Calculations on a neutral interstitial O atom in IrCuAl4 (I422) (24-atom supercell, referenced to the pure elements) with LDA (remark: doubtful: it includes the strain energy of another functional's geometry) yield a formation energy E_f of -4.65 eV. Calculations on neutral antisite Ga on the Sb sublattice (site 2 of 2) in ordered GaAs0.6Sb0.4 (Cm) (30-atom supercell, referenced to the pure elements) with GGA-PBEsol (remark: doubtful: it includes the strain energy of another functional's geometry) yield a formation energy E_f of 1.19 eV. With GGA-PBEsol, we obtain for a neutral Ge vacancy (site 1 of 2) in ordered Ge2.5Si0.5N4 (I-4) (28-atom supercell, referenced to the pure elements) a formation energy E_f of 8.32 eV. With PBE+D3(BJ), we obtain for a neutral Al vacancy in ordered Ga0.5Al0.5As (Pmc2_1) (32-atom supercell, referenced to the pure elements) (remark: doubtful: it includes the strain energy of another functional's geometry) a formation energy E_f of 3.90 eV. Calculations on a neutral S vacancy in defect chalcopyrite CdAl2S4 (I-4) (35-atom cell, from the pure elements) with GGA-PBE (remark: doubtful: it includes the strain energy of another functional's geometry) yield a formation energy E_f of 2.98 eV. With MACE-MPA-0 (machine-learned potential), we obtain for neutral antisite Ga on the Al sublattice (site 2 of 3) in ordered Ga0.5Al1.5O3 (R3) (40-atom supercell, referenced to the pure elements) a formation energy E_f of 3.04 eV. With GGA-PBEsol, we obtain for a neutral Mg vacancy (6-fold site) in Mg2Pd3O8 (P6_3mc) (26-atom supercell, referenced to the pure elements) a formation energy E_f of 7.50 eV. Calculations on a neutral Se interstitial in Cu2SeTe (Pmm2) (32-atom cell, from the pure elements) with PET-OMAD-S (machine-learned potential) (remark: doubtful: it includes the strain energy of another functional's geometry) yield a formation energy E_f of 1.33 eV. With r²SCAN, we obtain for a neutral Al vacancy in Zr2AlC MAX phase (P6_3/mmc) (32-atom supercell, referenced to the pure elements) a formation energy E_f of 2.54 eV. With GGA-PBEsol, we obtain for a neutral vacancy in rhombohedral graphite (carbon) (32-atom supercell, referenced to the pure elements) (remark: doubtful: it includes the strain energy of another functional's geometry) a formation energy E_f of 8.12 eV. Experimentally, C (graphite, P63/mmc) has a vacancy formation energy of 7 eV. Calculations on a neutral Sn vacancy in SnGe3SSe3 (Pm) (32-atom supercell, referenced to the pure elements) with r²SCAN (remark: doubtful: it includes the strain energy of another functional's geometry) yield a formation energy E_f of 1.70 eV. Calculations on neutral antisite Ni on the Al sublattice in RhNiAl2 (P4/mmm) (32-atom supercell, referenced to the pure elements) with GGA-PBEsol yield a formation energy E_f of 1.42 eV. Calculations on a neutral H interstitial in Li2TaNbO6 (R3) (40-atom cell, from the pure elements) with GGA-PBEsol yield a formation energy E_f of 0.94 eV. With r²SCAN, we obtain for a neutral Sb vacancy (site 1 of 5) in ordered In0.4Ga0.6Sb (Cm) (30-atom supercell, referenced to the pure elements) a formation energy E_f of 3.23 eV. Calculations on neutral antisite Ge on the Si sublattice (site 1 of 4) in GeSi2N4 (Pm) (28-atom supercell, referenced to the pure elements) with GGA-PBEsol (remark: doubtful: it includes the strain energy of another functional's geometry) yield a formation energy E_f of 2.36 eV. Calculations on a neutral interstitial H atom in Mg4HfTiO8 (C2/m) (28-atom supercell, referenced to the pure elements) with SevenNet-l3i5 (machine-learned potential) yield a formation energy E_f of 1.07 eV.